Computed values

ordered Al₀.₅Ga₀.₅P₀.₅As₀.₅ (R3m, no. 160), SL with (m, n) = (2, 2) / DFT-PBEsol / ρ 3.912 g cm⁻³ / mean nearest-neighbour distance 2.386 Å / lattice constant a 3.936 Å / unit-cell parameter c 38.46 Å / average nearest-neighbor distance around Al (CN = 4) 2.410 Å / average nearest-neighbor distance around Ga (CN = 4) 2.407 Å
tin disulfide, ultrathin sheet, bilayer, parallel stacking, S over S / r2SCAN+D3(BJ) / EA 5.2 eV
InGaSSe, sheet, two layers, parallel, S over a hollow / r2SCAN+D3(BJ) / theoretical direct band gap 1.672 eV
Pb2CSn (P63mc) / SevenNet-0 (machine-learned potential) / formation enthalpy 0.9 eV atom⁻¹
ordered In₀.₅Ga₀.₅P₀.₅Sb₀.₂₅As₀.₂₅ (Pmm2, no. 25), SL with (m, n) = (1, 1) / revPBE+D3(BJ) (remark: doubtful: it includes the strain energy of another functional's geometry) / formation enthalpy -0.1 eV atom⁻¹
CrMoN2 (P3m1), 4 + 4 superlattice / DFT (LDA) / theoretical E_gap 0.0 eV
HfSSe, ultrathin sheet, parallel bilayer, S-on-Hf stacking / DFT-PBEsol (remark: doubtful) / valence band maximum below the vacuum level 5.7 eV
ordered MoS₀.₅Se₀.₅Te (P3m1, no. 156) / rev-vdW-DF2 / lattice constant a 3.383 Å / unit-cell parameter c 13.28 Å / ρ 7.041 g cm⁻³ / mean nearest-neighbour distance 2.570 Å / average nearest-neighbor distance around Mo (CN = 6) 2.608 Å
CoZnOSe (P3m1) / DFT-PBEsol / average volume per atom 16 Å^3/atom
Nb2W4IrPt (Pm) / DFT-r2SCAN / theoretical E_gap 0.0 eV
ordered Hf₀.₂₅Zr₀.₂₅Ti₀.₅Si₀.₅Ge₀.₅ (Pm, no. 6), SL with (m, n) = (1, 1) / DFT-r2SCAN / ρ 7.081 g cm⁻³ / mean nearest-neighbour distance 2.574 Å / lattice constant a 5.196 Å / b 3.752 Å / unit-cell parameter c 6.818 Å / angle between the a and c axes of the conventional cell 90.12 deg
WSeTe, ultrathin sheet, double layer, interlayer rotation 180°, Te at the Se top site / optB88-vdW (remark: doubtful) / EA 4.8 eV